We ran DFT-r2SCAN on RhPd₂Sb₄ (rhodium palladium antimonide) (space group C2/m, No. 12) and found that its per-atom electron population of the occupied Sb(5p) states is 3.2 and its DOS-weighted average of E − EF over occupied Sb 5p states is -3.47 eV. When Fr3PaTe4 (space group Cmmm) is calculated with r2SCAN+rVV10, the per-atom electron population of the occupied Pa(6d) states is 2.8, the per-atom electron population of the occupied Pa(5f) states is 1.7, the occupied Pa 5f band center relative to the valence band maximum is -0.95 eV, the per-atom electron population of the occupied Te(5s) states is 1.7, the occupied Te 5s band center relative to the valence band maximum is -10.08 eV and the per-atom electron population of the occupied Te(5p) states is 4.7. We ran DFT-r2SCAN on YSc2Se (space group Cmcm) and found that its per-atom electron population of the occupied Y(4d) states is 2.2, its DOS-weighted average of E − EF over occupied Y 4d states is -1.40 eV, its per-atom electron population of the occupied Sc(3d) states is 1.9, its DOS-weighted average of E − EF over occupied Sc 3d states is -1.18 eV, its per-atom electron population of the occupied Se(4p) states is 4.6 and its DOS-weighted average of E − EF over occupied Se 4p states is -5.13 eV. We ran DFT-r2SCAN on Fe₅Ge₂ (iron germanide) (space group P6₃cm, No. 185) and found that its per-atom electron population of the occupied Fe(3d) states is 6.8, its DOS-weighted average of E − EF over occupied Fe 3d states is -2.83 eV, its per-atom electron population of the occupied Ge(4s) states is 1.5, its DOS-weighted average of E − EF over occupied Ge 4s states is -9.87 eV, its per-atom electron population of the occupied Ge(4p) states is 3.3 and its DOS-weighted average of E − EF over occupied Ge 4p states is -4.36 eV. We ran r2SCAN+U on Ba₂Gd₂Co₄O₁₁ (barium gadolinium cobalt oxide) (space group P2/m, No. 10) and found that its per-atom electron population of the occupied Ba(5p) states is 5.9, its DOS-weighted average of E − EF over occupied Ba 5p states is -11.66 eV, its per-atom electron population of the occupied Gd(5d) states is 1.1, its DOS-weighted average of E − EF over occupied Gd 5d states is -3.78 eV, its per-atom electron population of the occupied Gd(4f) states is 7.1 and its DOS-weighted average of E − EF over occupied Gd 4f states is -3.91 eV. When Y5SnS4 (space group I4/m) is calculated with DFT-r2SCAN, the per-atom electron population of the occupied Y(4d) states is 2.1, the per-atom electron population of the occupied Sn(5s) states is 1.3, the DOS-weighted average of E − EF over occupied Sn 5s states is -7.96 eV, the per-atom electron population of the occupied Sn(5p) states is 3.2, the DOS-weighted average of E − EF over occupied Sn 5p states is -2.15 eV and the per-atom electron population of the occupied S(3p) states is 4.7. We ran DFT-r2SCAN on Mg3Ir (space group P63cm) and found that its per-atom electron population of the occupied Ir(5d) states is 8.9 and its DOS-weighted average of E − EF over occupied Ir 5d states is -2.24 eV. When Y2Cu2Ga3 (space group Cmcm) is calculated with DFT-r2SCAN, the per-atom electron population of the occupied Ga(4p) states is 2.5 and the DOS-weighted average of E − EF over occupied Ga 4p states is -2.31 eV. When Mg₃Au₂Ga₂ intermetallic (space group Cmmm, No. 65) is calculated with DFT-r2SCAN, the per-atom electron population of the occupied Au(5d) states is 9.8, the DOS-weighted average of E − EF over occupied Au 5d states is -5.08 eV, the per-atom electron population of the occupied Ga(4s) states is 1.3, the DOS-weighted average of E − EF over occupied Ga 4s states is -6.59 eV, the per-atom electron population of the occupied Ga(4p) states is 2.7 and the DOS-weighted average of E − EF over occupied Ga 4p states is -3.75 eV. We ran r2SCAN+rVV10 on Al(NO₃)(SeO₄)·7H₂O (space group P1̄, No. 2) and found that its per-atom electron population of the occupied N(2p) states is 1.8, its occupied N 2p band center relative to the valence band maximum is -7.39 eV, its per-atom electron population of the occupied H(1s) states is 0.4, its occupied H 1s band center relative to the valence band maximum is -7.28 eV, its per-atom electron population of the occupied Al(3p) states is 0.7 and its occupied Al 3p band center relative to the valence band maximum is -5.39 eV. When YNiGaGe₂ (yttrium nickel gallium germanide) (space group Cmmm, No. 65) is calculated with DFT-r2SCAN, the per-atom electron population of the occupied Ga(4p) states is 2.2, the DOS-weighted average of E − EF over occupied Ga 4p states is -3.23 eV, the per-atom electron population of the occupied Ge(4s) states is 1.3, the DOS-weighted average of E − EF over occupied Ge 4s states is -8.91 eV, the per-atom electron population of the occupied Ge(4p) states is 2.8 and the DOS-weighted average of E − EF over occupied Ge 4p states is -3.34 eV. We ran DFT-r2SCAN on Y3Pd12Bi (space group P4/mmm) and found that its per-atom electron population of the occupied Bi(6p) states is 2.9 and its DOS-weighted average of E − EF over occupied Bi 6p states is -4.67 eV. We ran DFT-r2SCAN on Mn₃Pd₂Au₄ intermetallic (space group P1̄, No. 2) and found that its per-atom electron population of the occupied Mn(3d) states is 5.4, its DOS-weighted average of E − EF over occupied Mn 3d states is -3.45 eV, its per-atom electron population of the occupied Pd(4d) states is 9.5, its DOS-weighted average of E − EF over occupied Pd 4d states is -2.77 eV, its per-atom electron population of the occupied Au(5d) states is 9.7 and its DOS-weighted average of E − EF over occupied Au 5d states is -4.86 eV. When LaMnSi₂ (lanthanum manganese silicide) (space group P2₁/m, No. 11) is calculated with DFT-r2SCAN, the per-atom electron population of the occupied La(5d) states is 2.3, the DOS-weighted average of E − EF over occupied La 5d states is -2.62 eV, the per-atom electron population of the occupied La(4f) states is 0.2, the DOS-weighted average of E − EF over occupied La 4f states is -1.84 eV, the per-atom electron population of the occupied Mn(3d) states is 5.7 and the DOS-weighted average of E − EF over occupied Mn 3d states is -2.66 eV. We ran r2SCAN+rVV10 on Rb2Sn2BiP (space group P3m1) and found that its per-atom electron population of the occupied Rb(4p) states is 6.0, its DOS-weighted average of E − EF over occupied Rb 4p states is -12.70 eV, its per-atom electron population of the occupied Sn(5s) states is 1.6, its DOS-weighted average of E − EF over occupied Sn 5s states is -7.03 eV, its per-atom electron population of the occupied Sn(5p) states is 2.5 and its DOS-weighted average of E − EF over occupied Sn 5p states is -2.84 eV. We ran DFT-r2SCAN on Zr₃PtAl₃Si₂ (zirconium platinum aluminum silicide) (space group P6̄2m, No. 189) and found that its per-atom electron population of the occupied Zr(4d) states is 3.2, its DOS-weighted average of E − EF over occupied Zr 4d states is -2.45 eV, its per-atom electron population of the occupied Pt(5d) states is 9.0, its DOS-weighted average of E − EF over occupied Pt 5d states is -4.84 eV, its per-atom electron population of the occupied Al(3p) states is 2.2 and its DOS-weighted average of E − EF over occupied Al 3p states is -4.15 eV. When BaIrO3 (space group C2/c) is calculated with DFT-r2SCAN, the per-atom electron population of the occupied Ba(5p) states is 5.9, the DOS-weighted average of E − EF over occupied Ba 5p states is -12.06 eV, the per-atom electron population of the occupied Ir(5d) states is 6.7, the DOS-weighted average of E − EF over occupied Ir 5d states is -3.68 eV, the per-atom electron population of the occupied O(2p) states is 5.0 and the DOS-weighted average of E − EF over occupied O 2p states is -4.21 eV. We ran DFT-r2SCAN on Ti₆CON (space group P4₂nm, No. 102) and found that its per-atom electron population of the occupied Ti(3d) states is 2.8, its DOS-weighted average of E − EF over occupied Ti 3d states is -1.99 eV, its per-atom electron population of the occupied C(2p) states is 3.4, its DOS-weighted average of E − EF over occupied C 2p states is -3.82 eV, its per-atom electron population of the occupied O(2p) states is 4.9 and its DOS-weighted average of E − EF over occupied O 2p states is -7.71 eV. When (N₂H₆)Br₂·2H₂O (space group P2₁/c, No. 14) is calculated with r2SCAN+rVV10, the per-atom electron population of the occupied N(2p) states is 3.7, the occupied N 2p band center relative to the valence band maximum is -8.20 eV, the per-atom electron population of the occupied H(1s) states is 0.4, the occupied H 1s band center relative to the valence band maximum is -7.62 eV, the per-atom electron population of the occupied O(2p) states is 5.0 and the occupied O 2p band center relative to the valence band maximum is -4.74 eV. We ran DFT-r2SCAN on Ti₂Ta₂Co intermetallic (space group I4/mmm, No. 139) and found that its per-atom electron population of the occupied Ti(3d) states is 2.9, its DOS-weighted average of E − EF over occupied Ti 3d states is -1.57 eV, its per-atom electron population of the occupied Ta(5d) states is 4.1, its DOS-weighted average of E − EF over occupied Ta 5d states is -1.80 eV, its per-atom electron population of the occupied Co(3d) states is 7.8 and its DOS-weighted average of E − EF over occupied Co 3d states is -2.29 eV. When V₂RbSbO₈ (space group C2/m, No. 12) is calculated with DFT-r2SCAN, the per-atom electron population of the occupied Rb(4p) states is 6.0, the occupied Rb 4p band center relative to the valence band maximum is -7.82 eV, the per-atom electron population of the occupied V(3d) states is 2.9, the occupied V 3d band center relative to the valence band maximum is -2.85 eV, the per-atom electron population of the occupied Sb(5s) states is 0.6 and the occupied Sb 5s band center relative to the valence band maximum is -7.89 eV. When HgRh2Se4 (space group Fd-3m) is calculated with DFT-r2SCAN, the per-atom electron population of the occupied Hg(5d) states is 9.9, the occupied Hg 5d band center relative to the valence band maximum is -7.01 eV, the per-atom electron population of the occupied Rh(4d) states is 8.0, the occupied Rh 4d band center relative to the valence band maximum is -2.38 eV, the per-atom electron population of the occupied Se(4p) states is 4.4 and the occupied Se 4p band center relative to the valence band maximum is -3.25 eV. When Rb2YPuSe4 (space group P2/m) is calculated with r2SCAN+rVV10, the per-atom electron population of the occupied Se(4p) states is 4.8 and the occupied Se 4p band center relative to the valence band maximum is -2.53 eV. When VCrMnGa intermetallic (space group F4̄3m, No. 216) is calculated with DFT-r2SCAN, the per-atom electron population of the occupied V(3d) states is 3.9, the DOS-weighted average of E − EF over occupied V 3d states is -2.22 eV, the per-atom electron population of the occupied Cr(3d) states is 5.2, the DOS-weighted average of E − EF over occupied Cr 3d states is -2.22 eV, the per-atom electron population of the occupied Mn(3d) states is 5.8 and the DOS-weighted average of E − EF over occupied Mn 3d states is -2.66 eV.